Computed values

We ran transition-state theory on ωB97M(2)//PBE0-D3(BJ) on the gas-phase reaction TaMe5 + HF → TaMe4F + CH4 (remark: not checked against measurements; the reactants first form a complex; the barrier from the reactants' complex may be much higher) and found that its log10 of the rate per molecule in s⁻¹ under 100 Pa of the co-reactant (200 °C) is 3.0, its log10 of the rate per molecule in s⁻¹ under 100 Pa of the co-reactant (300 °C) is 2.9 and its log10 of the rate per molecule in s⁻¹ under 100 Pa of the co-reactant (400 °C) is 2.8. When the gas-phase reaction Rh(iPr-amd)(chd) + H2 → RhH(chd) + HiPr-amd (chd: 1,3-cyclohexadiene, iPr-amd: N,N'-diisopropylacetamidinato) is calculated with transition-state theory on ωB97M(2)//PBE0-D3(BJ) (remark: not checked against measurements; the saddle lies below the separated products; oxidative addition wasn't searched), the log10 of the rate per molecule in s⁻¹ under 100 Pa of the co-reactant (400 °C) is -1.8. When the gas-phase reaction TaMe5 + H2O → TaMe4(OH) + CH4 is calculated with transition-state theory on PBE0-D3(BJ) (remark: not checked against measurements; the barrier from the reactants' complex may be much higher), the log10 of the rate per molecule in s⁻¹ under 100 Pa of the co-reactant (200 °C) is 0.6, the log10 of the rate per molecule in s⁻¹ under 100 Pa of the co-reactant (300 °C) is 0.8 and the log10 of the rate per molecule in s⁻¹ under 100 Pa of the co-reactant (400 °C) is 1.0.